| compound | space group | case | theory | remark | result |
|---|---|---|---|---|---|
| bare Rh(111) | - | C atom (bonded to 3 H and N) of intact adsorbed HNEtMe, coverage 1.01 per nm² | r²SCAN ΔSCF on r²SCAN+rVV10 geometries | not checked against measurements | core-level C 1s binding-energy shift (relative to C bonded to 3 H and N in gaseous HNEtMe, after adding the adsorbate-free surface's work function) -0.60 eV; initial-state part of the C 1s shift (relative to C bonded to 3 H and N in gaseous HNEtMe, after adding the adsorbate-free surface's work function) 1.83 eV; final-state (screening) part of the C 1s shift (relative to C bonded to 3 H and N in gaseous HNEtMe, after adding the adsorbate-free surface's work function) -2.43 eV |
| 4H-carborundum | - | (Al_Si + C_i) complex, 4H polytype, charge -1, on the Si site with 4 C at 1.88 to 1.89 Å and the C site with 4 Si at 1.88 to 1.90 Å, atom: C with 1 C at 1.34 Å, 2 Si at 1.78 to 1.87 Å and 1 Al at 2.12 Å, part of the defect | r²SCAN ΔSCF | such values missed their lab check | core-level C 1s binding-energy shift (relative to the mean over C's sites in the perfect crystal) -0.55 eV; initial-state part of the C 1s shift (relative to the mean over C's sites in the perfect crystal) -0.40 eV; final-state (screening) part of the C 1s shift (relative to the mean over C's sites in the perfect crystal) -0.15 eV |
| zinc blende Al0.75Sc0.25N co-doped with 8.33% Zn and 8.33% Hf on the cation sites | - | relaxed lattice parameters and positions (zero stress), one Al28Sc12Hf4Zn4N48 SQS, no configurational averaging | GGA-PBEsol | not checked against measurements | energy relative to the wurtzite phase 95.0 meV per formula unit |
| monoclinic hafnium dioxide | - | (Ta_Hf + N_i) complex, charge +1, spin 1/2, about C1 symmetry, nucleus: O with 3 Hf at 2.05 to 2.08 Å, 3.16 Å from the atom with the most spin | r²SCAN on HSE06 geometries | this charge is never the stable one | quadrupole coupling eQVzz/h of ¹⁷O -1.06 MHz; net spin on the atom (in its Voronoi cell) 0.041 electrons |
| arsenic(III) selenide (As2Se3) | C2/m | point defect Li_As, 4i Wyckoff site, 6 Se neighbours, mean distance 2.68 Å, chemical potentials set to the elemental phases | HSE06 hybrid DFT | not checked against measurements | formation energy with Fermi level in mid gap -1.71 eV; most stable charge with Fermi level in mid gap -2 e; formation energy with Fermi level at valence band top (charge 0) -1.12 eV; formation energy with Fermi level at valence band top (charge -2) -0.69 eV |
| Al3Ir | P63/mmc | free-standing 0.64 nm thick (11-20) film, 3 atomic layers, 300 K, current along [1-100] | r2SCAN meta-GGA | not checked against measurements | ballistic conductance per width (Fermi level shifted by -0.2 eV) 4.04 G₀/nm; ballistic conductance per width (Fermi level shifted by -0.1 eV) 4.23 G₀/nm; ballistic conductance per width (Fermi level shifted by +0.1 eV) 4.26 G₀/nm; ballistic conductance per width (Fermi level shifted by +0.2 eV) 3.94 G₀/nm |
| monoclinic gallia | - | point defect Ni_Ga, octahedral Ga site, +1 charge state, free-carrier scattering neglected, defect concentration 1×10²⁰ cm⁻³ | PBEsol (partly with r²SCAN force constants) + T-matrix and Boltzmann transport | the same calculation in r2SCAN missed its lab check on dopants that give free carriers; the change in the bonds probably reaches beyond the atoms calculated; the longest shear waves are probably too slow | mean phonon-defect scattering rate from the mass change alone (1 THz) 0.0023 ns⁻¹ |
| the reaction Rh(CH2CHCH2)(CO)2* → Rh(CH2CCH2)(CO)2* + H* on Si-terminated MnP-type RhSi(011) (axes b < a < c) precovered with 20.2 Rh per nm² | - | 1.58 nm² cell | rev-vdW-DF2 | this method missed its lab check on clean surfaces' barriers; an adsorbed state may be short-lived; it may split as it lands; the surface itself rearranges | activation barrier from the adsorbed reactant 0.91 eV |
| gas-phase reaction MoOCl4 + SiH3OSiOSiH3 → MoO(SiCl(OSiH3)2)Cl3 | - | second reactant: a molecular model of a twofold Si, which is a silylene; surface modeled: silica | ωB97X-D3(BJ) | - | Mo-Cl distance (reacting bond in the first reactant) 2.27 Å; Mo-Cl Mayer bond order (reacting bond in the first reactant) 1.09; Hirshfeld charge on the Mo in the first reactant 0.82 e |
| reconstructed F-terminated a-Al2O3 surface | - | one impact of a neutral 5 eV H atom, θ = 0° from the surface normal, impact parameter b = 1.32 Å (F, height 0.7 Å) and 1.45 Å (Al, depth 0.5 Å), T_slab = 0 K, depth = 0 at the topmost host atom, negative above | r²SCAN molecular dynamics | one trajectory, not a mean; a learned potential made the glass | kinetic energy of the slab (at 77.2 fs) 0.44 eV |
| low-density amorphous InGaZnO4 (5.53 g/cm³) | - | Ga atom (bonded to 4 O; 2.65 Å from the defect) at interstitial H (charge -1; as H on metal; nearest metals Ga at 1.5 Å, Ga at 2.7 Å, Ga at 2.8 Å, Ga at 3.2 Å and Zn at 3.3 Å) | r2SCAN meta-GGA | not checked against measurements; a learned potential made the glass; usually not the lowest form at this charge; includes a lasting rearrangement of the glass; without the cell's charged background, about 0.2 eV higher per unit of positive charge; with the core hole its sign may differ | initial-state Ga 1s binding-energy shift (relative to its element's mean in the defect-free film) -0.49 eV; initial-state Ga 1s binding-energy shift (relative to the same atom without the defect) -0.28 eV |
| gaseous ScH(OMe)2 | - | name: hydridodimethoxoscandium | binary-encounter-Bethe (BEB) theory on G0W0 levels//ωB97X-D3(BJ) | not checked against measurements | peak total electron-impact ionization cross section 14.2 Å²; electron energy at the peak of the ionization cross section 78 eV |
| α-quartz silicon dioxide | P3221 | (F_O + H_i) complex, μ_tot(q = -1) = 1 μB, μ_tot(q = -2) = 0 μB | HISS | it has rearranged away from the named sites; one charge is never the lowest (negative U); the pair isn't bound at some charges; one vibration describes it poorly; such values missed their lab check | Huang Rhys factor (charge -1, from the geometry of charge -2) 52; effective phonon energy (charge -1, along the -1/-2 configuration coordinate) 32 meV; Huang Rhys factor (charge -2, from the geometry of charge -1) 59; effective phonon energy (charge -2, along the -1/-2 configuration coordinate) 34 meV; emission width at 0 K (hole capture at charge -2) 0.65 eV |
| the reaction NH3* + I* → NH2* + HI* on Al/Cu-terminated θ-CuAl2(101) | - | - | optB88-vdW//rev-vdW-DF2 | the same calculation in rev-vdW-DF2 missed its lab check; only an estimate, as no saddle converged | activation barrier from the separately adsorbed reactants 1.56 eV |
| S monomer on bare AlN(10-10) | - | - | transition-state theory on rev-vdW-DF2 with r²SCAN+rVV10's prefactor | the same calculation in r2SCAN+rVV10 missed its lab check on barriers; assumes that the spin changes freely along the path | rate per path of hopping in the easiest direction (25 °C) 9.1e-12 s⁻¹; rate per path of hopping in the easiest direction (100 °C) 6.6e-07 s⁻¹; rate per path of hopping in the easiest direction (250 °C) 0.23 s⁻¹; rate per path of hopping in the easiest direction (400 °C) 270 s⁻¹ |
| aqueous cleavage of the Si-Si bond of SiH(OH)-SiH2 in the ring SiH(OH)(SiH2)5 (a cluster model of amorphous silicon) by HF | - | explicit solvation by 3 further H2O, 1 mol dm⁻³ etchant, by an associative mechanism | B3LYP-D4/C-PCM | this method missed its lab check | Gibbs energy rise at 25 °C (between the two points that set ωB97M-V's barrier) 97.4 kJ/mol |